LDA gives a neutral Si vacancy (site 2 of 3) in V2Si3C5 (P3m1) (40-atom cell, from the pure elements) (remark: doubtful: it includes the strain energy of another functional's geometry) a formation energy E_f of 6.2 eV.
PBE gives neutral H in an interstitial position (Hᵢ) in trigonal GeSi₂C₂Sn (P3m1) (24-atom cell, from the pure elements) (remark: doubtful: it includes the strain energy of another functional's geometry) a formation energy E_f of 0.4 eV.
PBEsol predicts that a neutral Sb antisite on the Bi site (SbBi) (site 1 of 2) in a sheet of Bi₂InSbTe₆ (20-atom cell, from the pure elements) has a formation energy E_f of 0.2 eV.
PBEsol gives a neutral Sc vacancy in ScCd3 (P63/mmc) (24-atom cell, Cd-rich) a formation energy E_f of 0.6 eV.